First-principles data

DFT (PBE) run on ordered PtS0.5Se1.5, nanosheet, isotropic in-plane strain of +2% (remark: doubtful) finished: ionization energy = 5.59 eV
DFT (PBEsol) run on niobium rhenium sulfide NbReS4, nanosheet, isotropic in-plane strain of +4.8% finished: ionization energy = 5.52 eV
HSE06@PBE run on WSSe, nanosheet, isotropic in-plane strain of +1% finished: ionization energy = 5.56 eV
DFT-LDA run on GeSb2Se2Te2, sheet, -2% uniaxial strain in its plane, at right angles to a shortest lattice vector (remark: doubtful) finished: ionization energy = 4.51 eV
DFT (PBEsol) run on ZrS2, sheet, +3% biaxial strain in its plane finished: ionization energy = 6.79 eV
MS2 run on TiBr3, sheet, +0.75% biaxial strain in its plane finished: ionization energy = 5.57 eV
DFT (PBEsol) run on plumbous oxide, nanosheet, at the lattice parameters of SnO finished: ionization energy = 4.97 eV
PBE+D3(BJ) run on indium(II) selenide, nanosheet finished: ionization energy = 6.11 eV
r2SCAN+rVV10 run on indium gallium selenide In5GaSe6, nanosheet (remark: doubtful) finished: ionization energy = 6.19 eV
DFT-LDA run on tungsten(IV) telluride, nanosheet finished: ionization energy = 4.80 eV
DFT-LDA run on tin(II) oxide, nanosheet, isotropic in-plane strain of +4% finished: ionization energy = 5.45 eV
DFT-LDA run on platinum(IV) selenide, nanosheet finished: ionization energy = 5.72 eV
DFT (PBE) run on In2Sb2S3Te2Se, nanosheet, at the lattice parameters of Bi2Sb2S3Te2Se (remark: doubtful) finished: ionization energy = 5.04 eV
DFT (PBEsol) run on SnSb2Te4, nanosheet, uniaxial strain of +3% in the sheet plane, transverse to the shortest primitive vector finished: ionization energy = 4.90 eV
HSE06 hybrid DFT run on Mg2SiSe6S, nanosheet (remark: doubtful) finished: ionization energy = 6.57 eV
DFT (PBEsol) run on manganese nickel chloride MnNi2Cl6, nanosheet finished: ionization energy = 5.94 eV
DFT-LDA run on Al4TeSe2S, nanosheet, isotropic in-plane strain of +3% (remark: doubtful) finished: ionization energy = 5.88 eV
r2SCAN meta-GGA run on Ga2In2SSe3, nanosheet (remark: doubtful) finished: ionization energy = 6.41 eV
r2SCAN meta-GGA run on GaIn3Se3S, nanosheet, isotropic in-plane strain of -1.2% (remark: doubtful) finished: ionization energy = 6.18 eV
HSE06 hybrid DFT run on InB2N3, nanosheet finished: ionization energy = 5.95 eV
SCAN run on barium tin oxide BaSn3O4, nanosheet, at the lattice parameters of PbSn3O4 (remark: doubtful) finished: ionization energy = 3.09 eV
DFT (PBEsol) run on Bi2SSeTe, nanosheet, isotropic in-plane strain of -0.75% (remark: doubtful) finished: ionization energy = 5.84 eV
RPBE run on cobalt dichloride, nanosheet, isotropic in-plane strain of +3.6% finished: ionization energy = 6.54 eV
WC run on ordered AlSe0.5S0.5, nanosheet finished: ionization energy = 6.07 eV